Relaxed structures from a DFT study of these cases:
- Sc in place of one Ti atom in the top plane of the Si/Ti-terminated C54-TiSi2(131) surface; axes a < b < c
- Sc in place of one Ti atom 0.6 Å below the Si/Ti-terminated C54-TiSi2(131) surface; axes a < b < c
- Sc in place of one Ti atom 2.8 Å below the Si/Ti-terminated C54-TiSi2(131) surface; axes a < b < c
- Sc in place of one Ti atom 4.6 Å below the Si/Ti-terminated C54-TiSi2(131) surface; axes a < b < c

They can include metastable forms, forms that only their symmetry keeps from distorting, and reference structures, such as a clean host or a free molecule. Many lattices were held, and may come from another functional. Learned potentials proposed many of the starting structures, and made any amorphous part.

A slab (1 Sc, 40 Si and 19 Ti atoms), relaxed in rev-vdW-DF2 with the first 18 atoms held:
60
Lattice="8.3057 0 0 -4.139 8.8658 0 0 0 23.3" pbc="T T F"
Si -1.577 3.965 5.5
Si 1.216 3.954 5.54
Ti 3.972 3.96 5.52
Ti -2.25 8.393 5.52
Si 0.507 8.398 5.5
Si 3.299 8.387 5.54
Si 0.493 1.588 6.075
Si 3.285 1.577 6.115
Ti 6.042 1.582 6.095
Ti -0.18 6.015 6.095
Si 2.576 6.021 6.075
Si 5.368 6.01 6.115
Ti -0.194 3.316 7.821
Si 2.562 3.321 7.801
Si 5.355 3.31 7.841
Si -0.868 7.743 7.841
Ti 1.889 7.749 7.821
Si 4.646 7.754 7.801
Si 4.609 0.955 8.326
Si -1.612 5.389 8.321
Ti 1.864 0.939 8.367
Si 7.421 0.932 8.386
Si 1.199 5.364 8.386
Ti 3.949 5.373 8.369
Si 1.181 2.66 10.132
Ti 3.95 2.676 10.102
Si 6.709 2.664 10.093
Ti -2.272 7.107 10.099
Si 0.489 7.099 10.099
Si 3.264 7.093 10.138
Si 0.457 0.298 10.669
Si 3.265 0.296 10.692
Ti 6.012 0.292 10.686
Ti -0.213 4.727 10.68
Si 2.54 4.737 10.671
Si 5.34 4.732 10.681
Ti -0.209 2.016 12.444
Si 2.549 2.04 12.381
Si 5.344 2.003 12.446
Si -0.885 6.444 12.447
Si 4.63 6.472 12.384
Ti 1.871 6.451 12.457
Si -1.639 4.07 12.935
Ti 3.933 4.092 12.948
Ti -2.3 8.538 12.946
Si 1.204 4.053 13.05
Si 0.439 8.51 12.952
Si 3.288 8.491 13.079
Si 0.32 5.839 14.618
Si 1.246 1.422 14.72
Ti 3.936 1.406 14.658
Si 6.574 1.478 14.65
Ti -2.272 5.815 14.654
Si 3.34 5.792 14.712
Ti -0.276 3.452 15.226
Si 2.54 3.494 15.244
Si -3.623 7.968 15.247
Si 5.243 3.524 15.28
Si -1.062 7.988 15.295
Sc 1.816 7.877 15.485

A slab (1 Sc, 40 Si and 19 Ti atoms), relaxed in rev-vdW-DF2 with the first 18 atoms held:
60
Lattice="8.3057 0 0 -4.139 8.8658 0 0 0 23.3" pbc="T T F"
Si -1.577 3.965 5.5
Si 1.216 3.954 5.54
Ti 3.972 3.96 5.52
Ti -2.25 8.393 5.52
Si 0.507 8.398 5.5
Si 3.299 8.387 5.54
Si 0.493 1.588 6.075
Si 3.285 1.577 6.115
Ti 6.042 1.582 6.095
Ti -0.18 6.015 6.095
Si 2.576 6.021 6.075
Si 5.368 6.01 6.115
Ti -0.194 3.316 7.821
Si 2.562 3.321 7.801
Si 5.355 3.31 7.841
Si -0.868 7.743 7.841
Ti 1.889 7.749 7.821
Si 4.646 7.754 7.801
Si 4.607 0.956 8.318
Si -1.613 5.39 8.328
Ti 1.863 0.94 8.363
Si 7.422 0.932 8.383
Si 1.198 5.365 8.387
Ti 3.949 5.373 8.365
Si 1.182 2.663 10.13
Ti 3.954 2.673 10.099
Si 6.706 2.67 10.096
Ti -2.275 7.103 10.109
Si 0.477 7.097 10.092
Si 3.275 7.091 10.134
Si 0.466 0.304 10.666
Si 3.25 0.301 10.678
Ti 6.01 0.289 10.668
Ti -0.216 4.728 10.7
Si 2.554 4.731 10.667
Si 5.34 4.729 10.707
Ti -0.213 2.033 12.428
Si 5.351 2.012 12.423
Si 2.545 2.051 12.363
Ti 1.848 6.467 12.405
Si 4.616 6.47 12.395
Si -0.893 6.452 12.455
Si 0.452 8.512 12.943
Si -1.649 4.075 12.993
Si 1.215 4.064 13.039
Ti 3.935 4.087 12.998
Ti -2.296 8.546 13
Si 3.285 8.482 13.024
Ti 3.942 1.413 14.608
Si 6.603 1.422 14.645
Si 3.155 5.825 14.647
Si 0.399 5.871 14.626
Si 1.261 1.476 14.689
Sc -2.323 5.846 14.918
Ti -0.243 3.446 15.233
Ti 1.83 7.89 15.242
Si 5.309 3.382 15.346
Si 2.556 3.473 15.294
Si -0.905 8.038 15.314
Si -3.781 8.136 15.258

A slab (1 Sc, 40 Si and 19 Ti atoms), relaxed in rev-vdW-DF2 with the first 18 atoms held:
60
Lattice="8.3057 0 0 -4.139 8.8658 0 0 0 23.3" pbc="T T F"
Si -1.577 3.965 5.5
Si 1.216 3.954 5.54
Ti 3.972 3.96 5.52
Ti -2.25 8.393 5.52
Si 0.507 8.398 5.5
Si 3.299 8.387 5.54
Si 0.493 1.588 6.075
Si 3.285 1.577 6.115
Ti 6.042 1.582 6.095
Ti -0.18 6.015 6.095
Si 2.576 6.021 6.075
Si 5.368 6.01 6.115
Ti -0.194 3.316 7.821
Si 2.562 3.321 7.801
Si 5.355 3.31 7.841
Si -0.868 7.743 7.841
Ti 1.889 7.749 7.821
Si 4.646 7.754 7.801
Si 4.607 0.953 8.325
Si -1.611 5.388 8.327
Ti 1.862 0.94 8.362
Si 7.42 0.93 8.387
Si 1.199 5.367 8.389
Ti 3.951 5.373 8.37
Si 1.183 2.657 10.134
Ti 3.956 2.665 10.109
Si 6.709 2.672 10.099
Ti -2.276 7.112 10.099
Si 0.468 7.111 10.076
Si 3.279 7.106 10.121
Si 0.462 0.306 10.678
Si 3.247 0.296 10.697
Ti 6.007 0.304 10.695
Ti -0.213 4.726 10.7
Si 2.55 4.705 10.654
Si 5.34 4.735 10.693
Ti -0.224 2.034 12.446
Si 2.532 2.046 12.391
Si 4.667 6.474 12.399
Si 5.326 2.026 12.464
Si -0.913 6.446 12.475
Sc 1.876 6.455 12.499
Si -1.659 4.085 12.969
Ti 3.915 4.106 12.973
Ti -2.304 8.549 12.987
Si 0.412 8.554 12.976
Si 1.18 4.014 13.092
Si 3.313 8.544 13.099
Si 1.205 1.426 14.743
Ti 3.916 1.417 14.681
Si 6.556 1.457 14.665
Ti -2.278 5.824 14.699
Si 3.372 5.814 14.828
Si 0.316 5.872 14.77
Ti -0.307 3.455 15.261
Si 2.507 3.525 15.294
Si 5.196 3.544 15.311
Si -3.683 7.932 15.276
Ti 1.81 7.896 15.257
Si -1 7.971 15.31

A slab (1 Sc, 40 Si and 19 Ti atoms), relaxed in rev-vdW-DF2 with the first 18 atoms held:
60
Lattice="8.3057 0 0 -4.139 8.8658 0 0 0 23.3" pbc="T T F"
Si -1.577 3.965 5.5
Si 1.216 3.954 5.54
Ti 3.972 3.96 5.52
Ti -2.25 8.393 5.52
Si 0.507 8.398 5.5
Si 3.299 8.387 5.54
Si 0.493 1.588 6.075
Si 3.285 1.577 6.115
Ti 6.042 1.582 6.095
Ti -0.18 6.015 6.095
Si 2.576 6.021 6.075
Si 5.368 6.01 6.115
Ti -0.194 3.316 7.821
Si 2.562 3.321 7.801
Si 5.355 3.31 7.841
Si -0.868 7.743 7.841
Ti 1.889 7.749 7.821
Si 4.646 7.754 7.801
Si 4.582 0.969 8.292
Si -1.612 5.389 8.331
Ti 1.861 0.942 8.369
Si 7.441 0.937 8.359
Si 1.199 5.361 8.392
Ti 3.952 5.364 8.368
Si 1.182 2.671 10.135
Ti 3.947 2.684 10.112
Si 6.712 2.722 10.091
Ti -2.271 7.111 10.108
Si 0.468 7.069 10.093
Si 3.288 7.057 10.13
Si 0.502 0.317 10.695
Si 3.216 0.314 10.71
Sc 6.014 0.3 10.715
Ti -0.217 4.735 10.702
Si 2.538 4.737 10.678
Si 5.333 4.744 10.704
Si 2.532 2.059 12.411
Si 4.633 6.499 12.404
Ti -0.224 2.049 12.468
Si 5.309 2.07 12.5
Si -0.898 6.452 12.473
Ti 1.869 6.468 12.465
Si -1.658 4.105 12.968
Ti 3.904 4.138 12.983
Si 0.414 8.499 13.02
Ti -2.296 8.551 13.014
Si 1.186 4.082 13.066
Si 3.313 8.497 13.145
Ti 3.913 1.41 14.687
Si 6.55 1.447 14.69
Ti -2.287 5.835 14.698
Si 0.353 5.883 14.702
Si 1.198 1.427 14.751
Si 3.301 5.861 14.753
Ti -0.302 3.462 15.243
Si 2.512 3.525 15.266
Si 5.214 3.536 15.299
Si -3.7 7.942 15.302
Ti 1.805 7.891 15.286
Si -0.965 7.957 15.313
